- ZrWGeSi3 in #99, fixed TaWGeSi3 cell: r²SCAN density of states N(E) averaged over approximately E_F ± 0.2 eV 0.281 states/eV per atom, ħω_p (directional average) 4.760 eV, intraband plasma frequency ω_p (E ∥ ab) 5.166 eV, c-axis Drude plasma frequency 3.822 eV, product of resistivity and electron mean free path, averaged over directions 15.31 10⁻¹⁶ Ω m², basal-plane ρλ 13.29 10⁻¹⁶ Ω m²
- BaPtO3 (barium platinate) in #63: SevenNet-l3i5 (machine-learned potential) volume 14.3 Å3/atom
- GaB4N3P2 in Imm2: r²SCAN formation energy -0.23 eV per atom
- Mg4SSeTe2 in #8: GGA-PBEsol static relative permittivity 7.8
- TeP2O6F2 in #147, (0001) plane strained biaxially by -1%: HSE06+BSE lowest direct exciton binding energy 1.047 eV, lowest optically allowed excitonic transition energy 4.177 eV, index of refraction at 589 nm (excitons included) 1.924
- V4Ni intermetallic in #12: HSE06 volume 12.4 Å3/atom
- Mo4Ir3Pt in Cmm2: PET-OMat-S (machine-learned potential) modulus of rigidity (Hill average) 147.9 GPa, VRH-averaged elastic modulus E 379.5 GPa, ν (Hill average) 0.282, isotropic aggregate V_P 5.530 km/s, speed of sound (shear waves, polycrystal) 3.045 km/s, Debye temperature from elastic constants 409.4 K
- PtNiO4 in C2/m: r2SCAN+D3(BJ) formation energy -0.70 eV per atom
- Cs2TiF4Cl2 in #12: HSE06 calculated direct band gap 5.072 eV
- strontium lanthanum nickel nitride (SrLaNi2N2) in #115: PET-OMat-S (machine-learned potential) volume 16.8 Å3/atom
- SrCu2Zn intermetallic in #166: WC density of states N(E) averaged over approximately E_F ± 0.2 eV 0.453 states/eV per atom, average Fermi velocity 7.143 10⁵ m/s
- Sc4Zr2Pd5Pt intermetallic in #12: WC calculated energy gap 0.00 eV
- Cd2MgSeTe2 in #156: r²SCAN CBM effective mass 0.12 m₀
- strontium calcium nickel carbide (SrCaNi2C2) in #69: HSE06 density of states N(E) averaged over approximately E_F ± 0.4 eV 0.309 states/eV per atom, maximum phonon frequency at Γ (simulation cell) 786.6 cm^-1, mixing enthalpy with respect to P42/mmc CaNiC and P42/mmc SrNiC 9.497 meV per atom
- ScZrRhCu intermetallic in #216: vdW-DF3-opt2 density of states N(E) averaged over approximately E_F ± 0.2 eV 0.756 states/eV per atom, average Fermi velocity 3.864 10⁵ m/s
- VSiC2 in #31: GGA-PBEsol (remark: without LO-TO splitting) top zone-centre optical mode 760 cm^-1
- ZrAgIn intermetallic in #194: GGA-PBEsol bulk modulus 111 GPa
- barium molybdenum oxide (BaMo2O4) in #74: LDA+U calculated direct band gap 1.866 eV
- chalcopyrite magnesium silicon arsenide: LDA volume 22.9 Å3/atom
- Zn5S3SeTe in #160, biaxially strained by +3% in the (10-10) plane, cell otherwise fixed: LDA total energy per atom referenced to zero strain 19.22 meV per atom, mean in-plane normal stress in the tension-positive convention 4.565 GPa
- Zr4CoAg intermetallic in #123: PBEsol+SOC net magnetic moment μ 0.11 μ_B/atom
- cesium tantalum sulfide (Cs3TaS4) in #217, fixed Tl3TaS4 cell: GGA-PBEsol frequency of the lowest Γ-point optical mode (negative values denote imaginary frequencies) 42.28 cm^-1, mean clamped-ion dielectric constant 4.785, long-wavelength index of refraction (isotropic average) 2.188, optical birefringence (extraordinary minus ordinary) 0.000
- AuGeAs in #160: GGA-PBEsol (remark: without LO-TO splitting) top zone-centre optical mode 326 cm^-1
- MgCdGe2As4 in I-4, +1% uniaxial strain along [100]: GGA-PBEsol total energy per atom referenced to zero strain 0.400 meV per atom, longitudinal stress in uniaxial tension (+) or compression (−) 0.524 GPa